MS-B86bl predicts that Mg2Hf2Pt3 [R-3m] has a D(E) averaged from about 0.4 eV below to about 0.4 eV above EF of 0.444 states/eV per atom.
DFT-HSE06 predicts that monoclinic Zr5GaSn2 [C2/c] has a D(E) averaged from about 0.4 eV below to about 0.4 eV above EF of 0.716 states/eV per atom.
DFT-r2SCAN gives a (11-20)-oriented rhombohedral Ba2AuO2I surface [R-3m] (6.5-Å-thick slab) a CBM depth below vacuum of 1.7 eV.
DFT-HSE06 predicts that a (11-20) film of ScTlGeCl6 (about 10 Å thick (on the ordered crystal's own axes), with I for the outermost Cl) has a theoretical minimum vertical band gap of 4.053 eV.
HSEsol predicts that Ti substituting for As in a sheet of InAsS3 (1 in 4) (remark: doubtful) has a theoretical max. energy gap near EF of 1.510 eV.
DFT-r2SCAN predicts that a (11-20)-oriented trigonal TiMo3Ga2C2 surface [P3m1] (7.6-Å-thick slab) has a surface formation energy of 2.4 J/m2.
DFT-r2SCAN predicts that a (110) film of lithium chloride (thickness ≈ 12 Å, Ag substituted for the outermost Li) has an ionisation energy of 6.1 eV.
r2SCAN+SOC gives the (001) surface of MgZr3 [Pmmn] (11.0 Å film) a surface formation energy of 1.4 J/m2.
DFT (LDA) predicts that a (11-20)-oriented trigonal NiPt surface [P3m1] (5.3-Å-thick slab) has a net magnetization of 0.5 μB per atom.
MACE-MPA-0 (machine-learned potential) predicts that triclinic Y6Sc6ON11 [P1] (distant pair) (remark: doubtful: the cells may differ in a second way, such as a distortion that only some of them made, so their differences needn't come from the stated change) has an energy of the pair relative to the two isolated defects of 0.037 eV.
BEEF-vdW gives NiTi [Pnma] a D(E) averaged from about 0.4 eV below to about 0.4 eV above EF of 1.043 states/eV per atom.
MACE-MPA-0 (machine-learned potential) gives rhombohedral BaLaTe2 [R-3m] a mean atomic volume of 38 A^3/atom.
DFT-r2SCAN gives monoclinic GeC7 [Cm] a mean atomic volume of 7 A^3/atom.
optPBE-vdW gives B2 TiRu [Pm-3m] a D(E) averaged from about 0.4 eV below to about 0.4 eV above EF of 0.325 states/eV per atom.
DFT-r2SCAN gives a (110)-oriented orthorhombic Hf3ZnO surface [Cmcm] (9.6-Å-thick slab) a D(E) averaged from about 0.2 eV below to about 0.2 eV above EF of 0.846 states/eV per atom.
PET-OMat-S (machine-learned potential) predicts that cubic InSnBi [F-43m] has a lowest zone-centre optic mode frequency (negative when imaginary) of 63.77 cm⁻¹.
DFT-r2SCAN gives a neutral Ge-on-Se antisite defect (Ge_{Se}) (site 1 of 3) in monoclinic SnGe7Se3Te5 [Pm] (32-atom host supercell) a mean outward displacement of first-shell atoms from the defect site of -0.160 Å and a maximum host-atom displacement Δr_max of 0.604 Å.
BEEF-vdW predicts that a (010)-oriented orthorhombic BaPd2Al5 surface [Immm] (18.3-Å-thick slab) has a theoretical band gap Eg of 0.0 eV.
DFT-HSE06 predicts that Pd5ZnSe [P4/mmm] has a D(E) averaged from about 0.4 eV below to about 0.4 eV above EF of 0.210 states/eV per atom.
DFT-HSE06 gives a (110)-oriented cubic VMo surface [Pm-3m] (12.9-Å-thick slab) a D(E) averaged from about 0.2 eV below to about 0.2 eV above EF of 0.684 states/eV per atom.
PBEsol+DMFT gives tetragonal PtPd3Ni4 [I4/mmm] a largest screened d-shell local moment in the paramagnetic phase of 0.531 μ_B, a maximum instantaneous local moment of a d shell of 1.062 μ_B and a quasiparticle mass enhancement 1/Z of 2.228.
DFT (LDA) predicts that substitutional Ge on the As site (Ge_{As}) in monoclinic BaTiAs2O8 [C2/m] (sublattice concentration 1/8) has a net spin magnetisation per cell of 1.001 μ_B and a largest single-site spin moment (m_max) of 0.501 μ_B.
HISS gives a (10-11)-oriented rhombohedral BaMg2Ag2Ga2 surface [R-3m] (11.6-Å-thick slab) a theoretical band gap Eg of 0.0 eV.
DFT-PBEsol predicts that tetragonal Na2CdGeO4 [I-4] has a hole eff. mass (directional harmonic avg.) of 2.855 mₑ, an isotropic shear modulus μ (Hill approximation) of 21.15 GPa, a Hill-averaged Young's modulus of 57.40 GPa, an elastic stiffness coefficient c11 of 98.65 GPa and an elastic stiffness coefficient c12 of 48.86 GPa.
DFT-r2SCAN gives a (11-20)-oriented MAX-phase Zr2GaC surface (8.2-Å-thick slab) (remark: doubtful: it includes the strain energy of another functional's geometry) a surface formation energy of 2.0 J/m2.
HISS predicts that Al3AsSb2 [I-4m2] has a theoretical band gap Eg of 1.9 eV.
SevenNet-l3i5 (machine-learned potential) gives cubic Y2RuCo [Fm-3m] a bulk modulus B of 87 GPa.
PET-MAD-S 1.6 (machine-learned potential) gives a neutral Zn vacancy defect (Vac_{Zn}) (site 1 of 2) in tetragonal TaPd5Zn4 [P4/mmm] (40-site supercell, all Δμ = 0 relative to the elemental phases) a formation energy E_f of 1.3 eV.
r2SCAN+SOC predicts that substitutional Sn on the P site (Sn_{P}) (site 3 of 3) in monoclinic In5AlP6 [C2] (sublattice concentration 1/18) (remark: doubtful: it includes the strain energy of another functional's geometry) has a ΔE_sub of 2.2 eV.
r2SCAN+rVV10 gives a neutral Cl-on-Te antisite defect (Cl_{Te}) in a sheet of RhTeCl (36-site supercell, all Δμ = 0 relative to the elemental phases) (remark: doubtful: it includes the strain energy of another functional's geometry) a formation energy E_f of 0.8 eV.
DFT-PBEsol gives LaPd5Ge2 [C2/m] a mean atomic volume of 17 A^3/atom.
r2SCAN+D3(BJ) gives substitutional Bi on the Sn site (Bi_{Sn}) (site 1 of 2) in triclinic ZrSnS4 [P1] (sublattice concentration 1/4) an a-axis lattice constant of 3.678 Å, a lattice constant b of 6.474 Å, a unit-cell parameter c of 12.42 Å, an average of the 6 shortest interatomic distances from the doping site of 2.686 Å and a ΔV_atom/V_atom of 1.361 %.